Simulation summary

Q: What does r2SCAN+rVV10 give for HfO$_{2}$ (Pca2₁) doped with Ti at 6.25% of the cation sublattice (stress-free, Hf$_{30}$Ti$_{2}$O$_{64}$ SQS supercell, one configuration)?
A: The crystal volume per cation-sublattice site is 32.82 Å3 and the mean polar displacement of the anions from their fluorite sites is 0.284 Å.

Task: estimate the r2SCAN+rVV10 result for wurtzite GaN with Y on 16.7% of the cation sites ((0001) film at -3% biaxial strain, one quasi-random Ga40Y8N48 cell, uniform polarization reversal through the layered hexagonal structure).
Answer: volume per cation site (TS) 25.31 Å3, c/a ratio at the transition state 1.808 and calculated energy band gap (at the transition state) 1.66 eV

Task: estimate the r2SCAN+rVV10 result for Ga-doped wurtzite Al$_{0.67}$Sc$_{0.33}$N with Ga on 50% of cation sites (0 GPa, one Ga$_{24}$Sc$_{16}$Al$_{8}$N$_{48}$ quasirandom supercell, lowest of the unconstrained ferroelectric switching paths found, 48 formula units).
Answer: volume per cation site (TS) 24.48 Å3, c/a ratio at the transition state 1.568 and calculated energy band gap (at the transition state) 2.92 eV

Task: estimate the r2SCAN+rVV10 result for Ga-doped wurtzite Al$_{0.83}$Sc$_{0.17}$N with Ga on 8.33% of cation sites (stress-free, Al$_{36}$Sc$_{8}$Ga$_{4}$N$_{48}$ SQS supercell, one configuration).
Answer: crystal volume per cation-sublattice site 22.05 Å3, c/a axial ratio 1.577 and average internal parameter u 0.3860

Q: What does r2SCAN+rVV10 give for charge-compensated Zn-doped tetragonal Hf$_{0.5}$Zr$_{0.5}$O$_{2}$ (P42/nmc) with Zn on 3.12% of cation sites and vacancies on 1.56% of O sites (ε$_{xx}$ = ε$_{yy}$ = +2% referred to the polar phase's (001) plane, this phase's own lowest-energy orientation, one SQS realization, Zr$_{16}$Hf$_{15}$ZnO$_{63}$) (remark: the tetragonal cell is distorted, and is tetragonal only on average)?
A: The crystal volume per cation-sublattice site is 34.54 Å3 and the average in-plane stress (positive = tensile, negative = compressive) is 6.8 GPa.

Q: What does r2SCAN+rVV10 give for Gd-doped wurtzite GaN with Gd on 33.3% of cation sites (stress-free, Ga$_{32}$Gd$_{16}$N$_{48}$ SQS supercell, one configuration)?
A: The crystal volume per cation-sublattice site is 26.87 Å3, the c/a axial ratio is 1.573 and the average internal parameter u is 0.3872.

Task: estimate the r2SCAN+rVV10 result for Ga-doped wurtzite Al$_{0.67}$Sc$_{0.33}$N with Ga on 16.7% of cation sites ((0001) film, +3% biaxial strain, Al$_{24}$Sc$_{16}$Ga$_{8}$N$_{48}$ SQS cell, homogeneous polarization switching via the h-BN-like structure).
Answer: volume per cation site (TS) 21.75 Å3, c/a ratio at the transition state 1.315 and calculated energy band gap (at the transition state) 1.94 eV

Task: estimate the r2SCAN+rVV10 result for magnesium-doped ZnO, hexagonal BN-like polymorph with planarity enforced, 33.3% cation-site doping (pinned to the wurtzite polymorph's (0001) surface mesh, biaxial in-plane strain of -1%, cation disorder from a single Zn$_{32}$Mg$_{16}$O$_{48}$ SQS).
Answer: crystal volume per cation-sublattice site 20.70 Å3, c/a axial ratio 1.450 and average in-plane stress (positive = tensile, negative = compressive) -22.6 GPa

Q: What does r2SCAN+rVV10 give for polar Pca2₁ ZrO$_{2}$ containing Ba on 6.25% of cation sites together with compensating O-site vacancies on 3.12% of O sites (stress-free, one Zr$_{30}$Ba$_{2}$O$_{62}$ SQS, homogeneous ferroelectric reversal, oxygen shifting across the cation planes via the Pbcm phase)?
A: The volume per cation site (TS) is 34.00 Å3 and the calculated energy band gap (at the transition state) is 3.85 eV.

Task: estimate the r2SCAN+rVV10 result for polar orthorhombic (Pca21) Hf0.5Zr0.5O2 with Sc on 3.12% of the cation sites and Ta on 3.12% of the cation sites (stress-free, one quasi-random Hf15Zr15ScTaO64 cell, uniform polarization reversal with oxygen crossing the cation planes, through Pbcm).
Answer: volume per cation site (TS) 32.55 Å3 and calculated energy band gap (at the transition state) 4.32 eV

Task: estimate the r2SCAN+rVV10 result for the polar o-phase of HfO$_{2}$ (Pca2₁) ((101) epitaxial film, in-plane biaxial strain +2%).
Answer: crystal volume per cation-sublattice site 33.87 Å3, mean polar displacement of the anions from their fluorite sites 0.268 Å and average in-plane stress (positive = tensile, negative = compressive) 7.4 GPa

Q: What does r2SCAN+rVV10 give for polar Pca2₁ ZrO$_{2}$ containing Sr on 3.12% of cation sites together with compensating O-site vacancies on 1.56% of O sites (ε$_{xx}$ = ε$_{yy}$ = +3% referred to the polar phase's (111) plane, this phase's own lowest-energy orientation, one SQS realization, Zr$_{31}$SrO$_{63}$)?
A: The crystal volume per cation-sublattice site is 35.22 Å3 and the average in-plane stress (positive = tensile, negative = compressive) is 7.5 GPa.

Task: estimate the r2SCAN+rVV10 result for ZrO$_{2}$ + 3.12 at.% Ca (cation basis), orthorhombic Pbca, antipolar, with 1.56% of O sites empty to balance the dopant charge (ε$_{xx}$ = ε$_{yy}$ = +3% referred to the polar phase's (001) plane, this phase's own lowest-energy orientation, one SQS realization, Zr$_{31}$CaO$_{63}$).
Answer: crystal volume per cation-sublattice site 34.84 Å3 and average in-plane stress (positive = tensile, negative = compressive) 9.5 GPa

Task: estimate the r2SCAN+rVV10 result for In-doped wurtzite AlN with In on 41.7% of cation sites (0 GPa, one Al$_{28}$In$_{20}$N$_{48}$ quasirandom supercell, lowest of the unconstrained ferroelectric switching paths found, 48 formula units).
Answer: volume per cation site (TS) 25.20 Å3, c/a ratio at the transition state 1.638 and calculated energy band gap (at the transition state) 1.71 eV

Q: What does r2SCAN+rVV10 give for ZrO$_{2}$ (Pca2₁) doped with Ti at 6.25% of the cation sublattice (+3% biaxially strained (111) film, disorder represented by a single Zr$_{30}$Ti$_{2}$O$_{64}$ SQS, concerted polarization flip via Pbcm as the oxygens pass between cations from one side of their plane to the other) (remark: the polar phase is strongly distorted)?
A: The volume per cation site (TS) is 34.23 Å3 and the calculated energy band gap (at the transition state) is 3.39 eV.

Task: estimate the r2SCAN+rVV10 result for wurtzite GaN with Sc on 50% of the cation sites ((0001) film at 0% biaxial strain, one quasi-random Ga24Sc24N48 cell, lowest unconstrained path found for polarization reversal in 48 formula units).
Answer: volume per cation site (TS) 25.11 Å3, c/a ratio at the transition state 1.498 and calculated energy band gap (at the transition state) 2.73 eV

Task: estimate the r2SCAN+rVV10 result for polar orthorhombic Hf$_{0.5}$Zr$_{0.5}$O$_{2}$ (space group Pca2_1) with 6.25% of the cations replaced by Nb and 3.12% of the anions replaced by N (stress-free, one SQS (Hf$_{15}$Zr$_{15}$Nb$_{2}$O$_{62}$N$_{2}$), homogeneous switching, polar layers become spacers and spacers become polar) (remark: another path to the same state is lower).
Answer: volume per cation site (TS) 35.61 Å3 and calculated energy band gap (at the transition state) 3.81 eV

Q: What does r2SCAN+rVV10 give for ZrO$_{2}$ (Pca2₁) doped with Ce at 6.25% of the cation sublattice (-3% biaxially strained (111) film, disorder represented by a single Zr$_{30}$Ce$_{2}$O$_{64}$ SQS, concerted polarization flip via Pbcm as the oxygens pass between cations from one side of their plane to the other)?
A: The volume per cation site (TS) is 32.63 Å3 and the calculated energy band gap (at the transition state) is 2.45 eV.

Q: What does r2SCAN+rVV10 give for polar Pca2₁ Hf$_{0.5}$Zr$_{0.5}$O$_{2}$ containing Co on 3.12% of cation sites together with compensating O-site vacancies on 1.56% of O sites (0 GPa, one Zr$_{16}$Hf$_{15}$CoO$_{63}$ quasirandom supercell, lowest of the unconstrained ferroelectric switching paths found, 32 formula units)?
A: The volume per cation site (TS) is 33.42 Å3 and the calculated energy band gap (at the transition state) is 2.31 eV.

Q: What does r2SCAN+rVV10 give for zinc blende AlN with Zr on 12.5% of the cation sites and compensating vacancies on 4.17% of the cation sites (stress-free, one quasi-random Al40Zr6N48 cell)?
A: The crystal volume per cation-sublattice site is 21.79 Å3.

Task: estimate the r2SCAN+rVV10 result for Gd-doped wurtzite AlN with Gd on 33.3% of cation sites ((0001) film, -3% biaxial strain, Al$_{32}$Gd$_{16}$N$_{48}$ SQS cell, homogeneous polarization switching via the h-BN-like structure) (remark: 4f levels left out).
Answer: volume per cation site (TS) 26.63 Å3, c/a ratio at the transition state 1.793 and calculated energy band gap (at the transition state) 1.55 eV

Task: estimate the r2SCAN+rVV10 result for polar Pca2₁ Hf$_{0.5}$Zr$_{0.5}$O$_{2}$ containing Ca on 3.12% of cation sites together with compensating O-site vacancies on 1.56% of O sites ((001) film, biaxial strain ε = -1%, one Zr$_{16}$Hf$_{15}$CaO$_{63}$ quasirandom cell, lowest-lying unconstrained +P to −P path found, 32 f.u.).
Answer: volume per cation site (TS) 33.36 Å3 and calculated energy band gap (at the transition state) 4.09 eV

Task: estimate the r2SCAN+rVV10 result for Ca/Ti co-doped rocksalt GaN with 12.5% Ca and 12.5% Ti on the cation sites (stress-free, Ga$_{36}$Ca$_{6}$Ti$_{6}$N$_{48}$ SQS supercell, one configuration).
Answer: crystal volume per cation-sublattice site 21.31 Å3

Task: estimate the r2SCAN+rVV10 result for polar Pca2₁ Hf$_{0.5}$Zr$_{0.5}$O$_{2}$ containing Gd on 6.25% of cation sites together with compensating O-site vacancies on 1.56% of O sites (+3% biaxially strained (001) film, disorder represented by a single Hf$_{15}$Zr$_{15}$Gd$_{2}$O$_{63}$ SQS, concerted polarization flip via Pbcm as the oxygens pass between cations from one side of their plane to the other) (remark: 4f levels left out).
Answer: volume per cation site (TS) 34.16 Å3 and calculated energy band gap (at the transition state) 3.42 eV

Task: estimate the r2SCAN+rVV10 result for polar Pca2₁ HfO$_{2}$ containing Sr on 3.12% of cation sites together with compensating O-site vacancies on 1.56% of O sites (zero stress, one Hf$_{31}$SrO$_{63}$ SQS supercell, coherent switching path through the t-phase).
Answer: volume per cation site (TS) 33.40 Å3 and calculated energy band gap (at the transition state) 4.37 eV

Q: What does r2SCAN+rVV10 give for polar Pca2₁ HfO$_{2}$ containing Gd on 6.25% of cation sites together with compensating O-site vacancies on 1.56% of O sites ((111) film, +3% epitaxial strain, one Hf$_{30}$Gd$_{2}$O$_{63}$ SQS supercell)?
A: The crystal volume per cation-sublattice site is 34.69 Å3, the mean polar displacement of the anions from their fluorite sites is 0.225 Å and the average in-plane stress (positive = tensile, negative = compressive) is 8.4 GPa.

Task: estimate the r2SCAN+rVV10 result for Hf$_{0.5}$Zr$_{0.5}$O$_{2}$, tetragonal, S.G. P42/nmc, 6.25% of cation sites occupied by Si (ε$_{xx}$ = ε$_{yy}$ = -2% referred to the polar phase's (111) plane, this phase's own lowest-energy orientation, one SQS realization, Hf$_{15}$Zr$_{15}$Si$_{2}$O$_{64}$) (remark: the tetragonal cell is distorted, and is tetragonal only on average).
Answer: crystal volume per cation-sublattice site 33.34 Å3 and average in-plane stress (positive = tensile, negative = compressive) -0.2 GPa

Task: estimate the r2SCAN+rVV10 result for h-BN-like bulk AlN (layers kept flat) with 16.7 cat.% B overall and alternating B-containing and B-free basal planes (variable-cell relaxation to zero stress, Al$_{40}$B$_{8}$N$_{48}$ supercell).
Answer: crystal volume per cation-sublattice site 18.75 Å3 and c/a axial ratio 1.319

Task: estimate the r2SCAN+rVV10 result for polar Pca2₁ Hf$_{0.5}$Zr$_{0.5}$O$_{2}$ containing La on 6.25% of cation sites together with compensating O-site vacancies on 1.56% of O sites (stress-free, one SQS (Hf$_{15}$Zr$_{15}$La$_{2}$O$_{63}$), homogeneous switching, polar layers become spacers and spacers become polar).
Answer: volume per cation site (TS) 34.24 Å3 and calculated energy band gap (at the transition state) 4.09 eV

Task: estimate the r2SCAN+rVV10 result for wurtzite Al0.67Sc0.33N with In on 2.08% of the cation sites (stress-free, one quasi-random Al31Sc16InN48 cell).
Answer: crystal volume per cation-sublattice site 23.21 Å3, c/a axial ratio 1.534 and average internal parameter u 0.3944

Q: What does r2SCAN+rVV10 give for Hf$_{0.5}$Zr$_{0.5}$O$_{2}$ in the polar orthorhombic phase (space group Pca2_1, No. 29) with uncompensated V_O on 3.12% of O sites ((111) film, -2% epitaxial strain, one Hf$_{16}$Zr$_{16}$O$_{62}$ SQS supercell)?
A: The crystal volume per cation-sublattice site is 32.56 Å3, the mean polar displacement of the anions from their fluorite sites is 0.320 Å and the average in-plane stress (positive = tensile, negative = compressive) is -8.5 GPa.

Q: What does r2SCAN+rVV10 give for wurtzite GaN with Sc on 25% of the cation sites ((0001) film at -3% biaxial strain, one quasi-random Ga36Sc12N48 cell, lowest unconstrained path found for polarization reversal in 48 formula units)?
A: The volume per cation site (TS) is 23.73 Å3, the c/a ratio at the transition state is 1.722 and the calculated energy band gap (at the transition state) is 2.84 eV.